According to r²SCAN, C4H10Cl2N6O4Zn (P21/c) (under an applied pressure of 2 GPa) has a longest distance from H to its first shell of neighbours of 1.023 Å.